Simulation summary

| crystal | space group | case | method | remark | E_form [eV] |
|---|---|---|---|---|---|
| PbB2ZrO6 | R-3 | neutral O vacancy, 30-atom cell, from the pure elements | r2SCAN+rVV10 | doubtful: it includes the strain energy of another functional's geometry | 6.4 |